Calculated properties

[r2SCAN] O interstitial near SiO2 on both polar faces of GaN, 3.0 Å into the GaN from interface 1, the Ga face, (0001), of GaN against SiO2, bonded to 4 Ga at charge +2, bonded to 3 Ga + 1 N at charge 0 (remark: one site in one model; shallow levels aren't counted; includes a wider rearrangement of the stack; the defect moves or rebonds away from this site): equilibrium trap charge state with the Fermi level at Ev of GaN = 2 e, stable defect charge state at EF = EC of GaN = 0.00 e
[HISS] C on Ga's site near the interface of Al2O3 on GaN(0001), 1.3 Å into the GaN from interface 1, the Ga face, (0001), of GaN against Al2O3 (remark: one site in one model; shallow levels aren't counted; includes a wider rearrangement of the stack): equilibrium trap charge state with the Fermi level at Ev of GaN = 1 e, stable defect charge state at EF = EC of GaN = -3 e
[r2SCAN] interstitial H near the interface of HfO2 on GaN(0001), 1.0 Å into the amorphous HfO2 from interface 1, the Ga face, (0001), of GaN against HfO2, bonded to 1 O at charge +1, bonded to 2 Hf at charge -1 (remark: one site in one model; shallow levels aren't counted): equilibrium trap charge state with the Fermi level at Ev of GaN = 1 e, stable defect charge state at EF = EC of GaN = -1 e
[HSE06] N vacancy near the Si3N4/polar-GaN interfaces, interface 2 between GaN (N face, (000-1)) and amorphous Si3N4, 1.8 Å into the Si3N4, 3 Si nearest neighbours (remark: one site in one model; shallow levels aren't counted): equilibrium trap charge state with the Fermi level at Ev of GaN = 3 e, stable defect charge state at EF = EC of GaN = -1 e